Sc8N5 (R-3m)
functional: r2SCAN
shear modulus of elasticity: 69.4 GPa
modulus of elasticity in tension: 175 GPa

FeTa2WO6F6 (R-3, rhombohedral)
functional: r²SCAN+U+rVV10
shear modulus of elasticity: 40.3 GPa
modulus of elasticity in tension: 79.5 GPa

Al2SiSe (I-42d)
functional: r2SCAN
shear modulus of elasticity: 36 GPa
modulus of elasticity in tension: 91 GPa

Ca3MnAsF5 (P6_3mc, hexagonal)
functional: r²SCAN+U
shear modulus of elasticity: 33 GPa
modulus of elasticity in tension: 86 GPa

CrGe2 (P6_222, hexagonal), no spin
functional: r2SCAN
shear modulus of elasticity: 112 GPa
modulus of elasticity in tension: 272 GPa

FeAl12 (Im-3)
functional: r2SCAN
shear modulus of elasticity: 69 GPa
modulus of elasticity in tension: 164 GPa

CaCo2P2 (P4/nmm, tetragonal)
functional: r2SCAN
shear modulus of elasticity: 70 GPa
modulus of elasticity in tension: 178 GPa

strontium diiodide (Pnma, orthorhombic)
functional: r2SCAN
shear modulus of elasticity: 8 GPa
modulus of elasticity in tension: 21 GPa

BaCa2CuFe2O7 (P4/mmm, tetragonal)
functional: r²SCAN+U
shear modulus of elasticity: 68 GPa
modulus of elasticity in tension: 176 GPa

Mn2Co4SiAs (I41/amd)
functional: r2SCAN
shear modulus of elasticity: 107 GPa
modulus of elasticity in tension: 276 GPa

V3W2C3 (I4/mmm, tetragonal)
functional: PBEsol
shear modulus of elasticity: 126.3 GPa
modulus of elasticity in tension: 333 GPa

Zr2Mn3Ga (P6_3/mmc, hexagonal)
functional: PBEsol
shear modulus of elasticity: 80 GPa
modulus of elasticity in tension: 210 GPa

Mg3MoN4 (P-1)
functional: r2SCAN
shear modulus of elasticity: 114 GPa
modulus of elasticity in tension: 272 GPa

LuMn4Si3 (Cmcm, orthorhombic)
functional: r2SCAN
shear modulus of elasticity: 82 GPa
modulus of elasticity in tension: 195 GPa

LiCuIn2Te4 (P222_1, orthorhombic)
functional: r²SCAN+rVV10
shear modulus of elasticity: 16 GPa
modulus of elasticity in tension: 42 GPa

ZnSc3HfNb5N10 (C222_1, orthorhombic)
functional: r2SCAN
shear modulus of elasticity: 192.9 GPa
modulus of elasticity in tension: 471 GPa

Ta2OsIr (P4/mmm, tetragonal)
functional: PBEsol
shear modulus of elasticity: 88 GPa
modulus of elasticity in tension: 240 GPa

In2RuSbO8 (P2/c, monoclinic)
functional: r2SCAN
shear modulus of elasticity: 77 GPa
modulus of elasticity in tension: 204 GPa

dibismuth triselenide (P2_1/m, monoclinic)
functional: r²SCAN+rVV10
shear modulus of elasticity: 16 GPa
modulus of elasticity in tension: 41 GPa
experiment: Bi2Se3 (R-3m): Young's modulus 58.6 GPa (thin film on sapphire, approximate value)

MnAlO3 (P-1, triclinic)
functional: r²SCAN+U
shear modulus of elasticity: 113 GPa
modulus of elasticity in tension: 289 GPa

Ba2LaSc2AlO8 (Pmc2_1, orthorhombic)
functional: r2SCAN
shear modulus of elasticity: 66 GPa
modulus of elasticity in tension: 169 GPa

FePd2Au (P4/mmm, tetragonal)
functional: r2SCAN
shear modulus of elasticity: 66 GPa
modulus of elasticity in tension: 176 GPa

ferrous aluminate (I4_1/amd, tetragonal)
functional: r²SCAN+U+rVV10
shear modulus of elasticity: 85 GPa
modulus of elasticity in tension: 224 GPa
experiment: FeAl2O4 (hercynite, spinel, Fd-3m): shear modulus 84.5 GPa (single crystal, 298 K)

HfFe4Al8 (I4/mmm, tetragonal)
functional: r2SCAN
shear modulus of elasticity: 96 GPa
modulus of elasticity in tension: 231 GPa

Ni2FeOsO6 (R3, rhombohedral)
functional: r²SCAN+U
shear modulus of elasticity: 86 GPa
modulus of elasticity in tension: 226 GPa

Rb2TlGaO4 (I-4, tetragonal)
functional: r2SCAN
shear modulus of elasticity: 17 GPa
modulus of elasticity in tension: 45 GPa

ZrMnSi (P-62m, hexagonal)
functional: r2SCAN
shear modulus of elasticity: 88 GPa
modulus of elasticity in tension: 215 GPa

GaV2O4 (I4_1/amd, tetragonal)
functional: r²SCAN+U
shear modulus of elasticity: 77 GPa
modulus of elasticity in tension: 206 GPa

Cr2Mn3H5 (I4/mmm, tetragonal)
functional: r2SCAN
shear modulus of elasticity: 119 GPa
modulus of elasticity in tension: 281 GPa

LiCuMg3Ni3O8 (R-3m, rhombohedral)
functional: r²SCAN+U
shear modulus of elasticity: 112 GPa
modulus of elasticity in tension: 278 GPa

Ba2Ru2O7 (Ima2, orthorhombic)
functional: r2SCAN
shear modulus of elasticity: 66 GPa
modulus of elasticity in tension: 171 GPa

Tl3Ba3HfIrTa4O18 (P-3m1, trigonal)
functional: r2SCAN
shear modulus of elasticity: 106 GPa
modulus of elasticity in tension: 267 GPa